DFT results

Calculations on the elementary step CHC* → C2* + H* on Si-terminated MoSi<sub>2</sub>(10-11) (hexagonal phase) with rev-vdW-DF2 (remark: the barrier may be too low, as DFT didn't follow the whole path) yield a C-H distance in the transition state (breaking bond) of 1.75 Å, a magnitude of the transition state's imaginary frequency (rigid slab) of 876 cm-1, a net Bader charge on the adsorbate in the transition state of -2.42 e and a zero-point correction to the forward barrier of -0.21 eV.

With rev-vdW-DF2, we obtain for the reaction Rh(Me-amd)(CO)2(g) + NH3(g) → Rh(s) + 3 HCN(g) + 2 CO(g) + 5/2 H2(g) + CH4(g) (Me-amd: N,N'-dimethylacetamidinate) (remark: this method missed its lab check, putting depositions too far uphill) an electronic reaction energy of 5.98 eV, a reaction free energy with each gas at 1 bar (200 °C) of 0.80 eV, a reaction free energy with each gas at 1 bar (300 °C) of -0.09 eV and a reaction free energy with each gas at 1 bar (400 °C) of -0.99 eV.

Calculations on gaseous MoCpMe⁺ (quartet, cation of: (cyclopentadienyl)(methyl)molybdenum) with ωB97X-D3(BJ) yield a Hirshfeld charge on the Mo atom of 0.78 e, a Hirshfeld charge on the cyclopentadienyl ligand of 0.31 e, a Hirshfeld charge on the methyl ligand of -0.09 e, a Hirshfeld spin population on the Mo atom of 2.72, a Hirshfeld spin population on the cyclopentadienyl ligand of 0.20 and a Hirshfeld spin population on the methyl ligand of 0.08.

With optB88-vdW//rev-vdW-DF2, we obtain for PF<sub>3</sub>-covered Si-terminated IrSi(011) (cell axes b < a < c) (in-plane cell area 1.57 nm²) (remark: not checked against measurements; the surface itself rearranges; at best metastable in rev-vdW-DF2; a forced packing, past saturation) a mean adsorption energy per adsorbate (negative if bound) (6.4 per nm²) of -0.64 eV.

With HSE06 on r2SCAN geometries, we obtain for a Zn atom (bonded to 4 O; 2.88 Å from the defect) at interstitial H (charge -1; as H on metal; nearest metals In at 1.9 Å, In at 2.1 Å, In at 2.8 Å, In at 2.8 Å and Zn at 2.9 Å) in amorphous InGaZnO<sub>4</sub> with a low mass density of 4.75 g cm⁻³ (remark: such values missed their lab check; a learned potential made the glass; the structure isn't a minimum in HSE06; usually not the lowest form at this charge) a quadrupole coupling C_Q of ⁶⁷Zn of 29.5 MHz.

With PBEsol on rescaled r2SCAN geometries, we obtain for a freestanding 0.61 nm thick membrane with (111) surface orientation, made of CoSi<sub>2</sub> (cobalt silicide) (Fm-3m, #225) (slab of 6 atomic planes cleaved to leave Si 0.77 Å above the underlying Co plane on each face, conduction along [10-1] at 300 K) (remark: not checked against measurements) a ballistic conductance per width of 8.34 G₀/nm, a ballistic conductance per cross-sectional area of 1.05 ×10¹⁵ S/m², a ratio to the bulk's ballistic conductance per area of 1.31 and a ratio to the bulk's conductivity (at the same constant relaxation time) of 1.06.

Calculations on the reaction O-H* + HfCpCl3 → O-Hf(C5H5)Cl2* + HCl (HfCpCl3 = trichloro(cyclopentadienyl)hafnium) on amorphous SiO2 with 4.1 OH per nm² (1.45 nm² cell) with r2SCAN+rVV10 (remark: this method missed its lab check on barriers; a lower path may exist; one patch of a glass that a learned potential made; the slab has a lower form) yield an activation barrier (from the adsorbed state) of 0.72 eV and a transition-state energy (relative to the separated reactants) of -0.41 eV.

With PBEsol ΔSCF on r2SCAN+rVV10 geometries, we obtain for a C atom (in C6H18N3Ti; bonded to 3 H and N; one of 6 alike) of the adsorbed product of the step Si-H* + Ti(NMe2)4 → Si-Ti(NMe2)3* + HNMe2 on Si(100)-(2×1), with one H on each dimer atom (coverage 0.85 per nm²) (remark: its lab check passed, but had no case like this; the product may have lower forms) a core-level C 1s binding energy (from the vacuum level of the adsorbate-free surface, calibrated to one measured line) of 290.89 eV.

With r2SCAN+rVV10, we obtain for Co2 cluster on Pt(111) (putative global minimum, unreacted with the surface) (remark: this method missed its lab check; includes a change of the slab's own moment; the program warned about an electronic state; the reference is hcp Co, though this method puts fcc lower) an energy per atom relative to the bulk metal of 0.74 eV.

With PBE0-D3(BJ), we obtain for the gas-phase reaction BiMe2 → BiMe + Me (remark: not checked against measurements) a bond dissociation enthalpy at 298 K of 166.0 kJ/mol and a reaction entropy at 298 K and 1 bar of 134 J/(mol K).

Calculations on a Si atom (in Cl4H2NSi2; bonded to N, Cl and Si, and to N of the surface) of the adsorbed product of the step N-Si(SiCl3)Cl2* + NH3 → N-Si(SiCl3)Cl(NH2)* + HCl (earlier: Si2Cl6 binds at N-H and loses Cl as HCl; SiCl3 = trichlorosilyl) on β-Si3N4(0001) with 6.0 NH2 and 6.0 NH per nm² (coverage 0.67 per nm²) with r2SCAN on r2SCAN+rVV10 geometries (remark: the product may have lower forms) yield a Bader charge of Si (ground state) of 2.64 e, a Bader charge of Si (with the core hole, counting its charge) of 1.81 e and an adsorbate's gain of Bader electrons with the core hole (which overstates the charge transfer) of 0.35.

With DFT-HSE06, we obtain for interstitial C next to interstitial O in 4H-SiC (P63mc) (in its lowest form at each charge) (remark: not checked against measurements) a transition level above the valence band top at a hydrostatic volume change of -1.5% (+1/0) of 1.945 eV, a transition level above the valence band top at a hydrostatic volume change of +1.5% (+1/0) of 1.969 eV, a transition level above the valence band top at -2% biaxial strain in the (001) plane (+1/0) of 1.941 eV, a transition level above the valence band top at +2% biaxial strain in the (001) plane (+1/0) of 1.777 eV, a transition level above the valence band top at -1% strain under uniaxial stress along [100] in the most favourable orientation (+1/0) of 1.902 eV and a transition level above the valence band top at +1% strain under uniaxial stress along [100] in the most favourable orientation (+1/0) of 1.902 eV.